First-principles data

Calculations on the FeNi (100) surface [#12] (FeNi-terminated, with FeNi beneath) with r2SCAN meta-GGA yield a local magnetic moment of the topmost Ni atoms of 0.84 μ_B and a local magnetic moment of the topmost Fe atoms of 3.13 μ_B.

With r2SCAN+U, we obtain for the NiInGaF6 (11-22) surface [#149] (F-terminated, with NiInGaF4 beneath) a local magnetic moment of the topmost Ni atoms of 1.70 μ_B.

Calculations on the PdHfF6 (01-12) surface [#148] (F-terminated, with 2 F beneath) with r2SCAN meta-GGA yield a local magnetic moment of the topmost Pd atoms of 1.41 μ_B.

Calculations on the GdSnO (101) surface [#129] (Sn-terminated, with O beneath) with r2SCAN meta-GGA yield a local magnetic moment of the topmost Gd atoms of 6.83 μ_B.

With r2SCAN+U, we obtain for the MgFeCrO4 (101) surface [#74] (terminated by a half-occupied layer of Fe, with Mg beneath) a local magnetic moment of the topmost Fe atoms of 3.21 μ_B.

With r2SCAN meta-GGA, we obtain for the Ba2SrIrO6 (001) surface [#12] (terminated by a half-occupied layer of Sr, with O beneath) a local magnetic moment of the topmost Ir atoms of 1.08 μ_B.

Calculations on the FePO4-II (112) surface (O-terminated, with O, O and PO beneath) with r2SCAN+U yield a local magnetic moment of the topmost Fe atoms of 3.84 μ_B.

With r2SCAN meta-GGA, we obtain for the (101) surface of SrRuO3 [I4/mcm] (ending in half a plane of Ru over O) a local magnetic moment of the topmost Ru atoms of 0.46 μ_B.

With r2SCAN+U+rVV10, we obtain for the (NH4)2VOF4 (100) surface [#33] (terminated by a half-occupied layer of H, with NH2 (out of NH2V), O, 2 F (out of HF2), H (out of HF2), V (out of NH2V), H, H, a half-occupied layer of H and H beneath) a local magnetic moment of the topmost V atoms of 0.73 μ_B.

With r2SCAN meta-GGA, we obtain for the HfCoSi (101) surface [#62] (Hf2Si-terminated, with Co beneath) a local magnetic moment of the topmost Co atoms of 0.28 μ_B.

Calculations on the (0001) surface of MnNb4S8 [P63/mmc] (ending in half a plane of Mn over 4 S) with r2SCAN meta-GGA yield a local magnetic moment of the topmost Mn atoms of 4.00 μ_B.

Calculations on the Y5ScMg4 (101) surface [#123] (YMg-terminated, with YMg and YSc beneath) with r2SCAN meta-GGA yield a local magnetic moment of the topmost Sc atoms of 0.21 μ_B.

With r2SCAN meta-GGA, we obtain for the Ca2YIrO6 (010) surface [#14] (O-terminated, with O and Ca beneath) a local magnetic moment of the topmost Ir atoms of 0.74 μ_B.

Calculations on the Sr2Co2O5 (010) surface [#9] (terminated by 2 O, with O beneath) with r2SCAN meta-GGA yield a local magnetic moment of the topmost Co atoms of 2.59 μ_B.

With r2SCAN meta-GGA, we obtain for the ScCrN2 (10-11) surface [#166] (terminated by a half-occupied layer of N, with a half-occupied layer of Cr, a half-occupied layer of N and Sc beneath) a local magnetic moment of the topmost Cr atoms of 1.36 μ_B.

Calculations on the (100) surface of CrSbSe3 [Pnma] (ending in Sb over Se, Se, Cr and 2 Se) with r2SCAN+rVV10 yield a local magnetic moment of the topmost Cr atoms of 2.92 μ_B.

Calculations on the BaCuV2O7 (100) surface [#62] (O-terminated, with O and V beneath) with r2SCAN meta-GGA yield a local magnetic moment of the topmost Cu atoms of 0.65 μ_B.

With r2SCAN meta-GGA, we obtain for the (100) surface of FeAl [P4/mmm] (ending in half a plane of Fe over Al) a local magnetic moment of the topmost Fe atoms of 2.93 μ_B.

Calculations on the Ba4Y2Fe2O11 (110) surface [#26] (O-terminated, with 2 O beneath) with r2SCAN+U yield a local magnetic moment of the topmost Fe atoms of 2.98 μ_B.

With r2SCAN meta-GGA, we obtain for the Cr3N2 (01-12) surface [#167] (Cr-terminated, with N beneath) a local magnetic moment of the topmost Cr atoms of 2.56 μ_B.

With r2SCAN+U, we obtain for the FeVMoO7 (101) surface [#2] (terminated by O (out of FeO2), with Mo, 2 O, O, FeO (out of FeO2) and 2 O beneath) a local magnetic moment of the topmost Fe atoms of 3.91 μ_B.

With r2SCAN+U, we obtain for the Mn2Sn3O8 (100) surface [#12] (Mn-terminated, with 2 O beneath) a local magnetic moment of the topmost Mn atoms of 3.94 μ_B.

Calculations on the TiAl3-type VPd3 (101) surface (terminated by a half-occupied layer of Pd, with Pd and V beneath) with r2SCAN meta-GGA yield a local magnetic moment of the topmost V atoms of 1.86 μ_B.

Calculations on the (011) surface of NiIn(BO3)2 [P-1] (ending in O over O and NiInB2O2) with r2SCAN+U yield a local magnetic moment of the topmost Ni atoms of 1.17 μ_B.

Calculations on the (101) surface of CaCo2Ge2 [I4/mmm] (ending in Ge over Co) with r2SCAN meta-GGA yield a local magnetic moment of the topmost Co atoms of 1.04 μ_B.

Calculations on the Sr2GaWO6 (100) surface [#14] (terminated by a half-occupied layer of Ga, with O beneath) with r2SCAN+U yield a local magnetic moment of the topmost W atoms of 0.00 μ_B.

With r2SCAN meta-GGA, we obtain for the Sr3CoIrO6 (11-20) surface [#167] (terminated by 2 Sr, with 2 O beneath) a local magnetic moment of the topmost Co atoms of 2.65 μ_B and a local magnetic moment of the topmost Ir atoms of 0.42 μ_B.

With r2SCAN meta-GGA, we obtain for the Ca2CoRhSn4 (010) surface [#38] (Ca2CoRhSn4-terminated, with Ca2CoRhSn4 beneath) a local magnetic moment of the topmost Co atoms of 1.58 μ_B.

With r2SCAN meta-GGA, we obtain for the BaCrS2 (101) surface [#129] (Ba-terminated, with S beneath) a local magnetic moment of the topmost Cr atoms of 3.30 μ_B.

With r2SCAN+U, we obtain for the Y3CoO6 (110) surface [#36] (O-terminated, with Y beneath) a local magnetic moment of the topmost Co atoms of 2.78 μ_B.

Calculations on the (110) surface of CeSn3 [Pm-3m] (ending in half a plane of CeSn over 2 Sn) with r2SCAN meta-GGA yield a local magnetic moment of the topmost Ce atoms of 1.09 μ_B.

With r2SCAN+U, we obtain for the Sr3YFeO6 (11-20) surface [#167] (terminated by 2 Sr, with 2 O beneath) a local magnetic moment of the topmost Fe atoms of 3.88 μ_B.